DFT results

| crystal | symmetry | theory | volume [Å³ per atom] |
|---|---|---|---|
| ordered GaAs₀.₈Sb₀.₂ | I4̄m2, No. 119 | DFT-LDA | 23 |
| KAg2SbSe4 | I-42m | DFT (r2SCAN) | 29 |
| GaB₂ | P6/mmm, No. 191 | vdW-DF3-opt1 | 9 |
| ordered Ba₀.₅Ca₀.₅Se | P6₃/mmc, No. 194 | SG4 | 30 |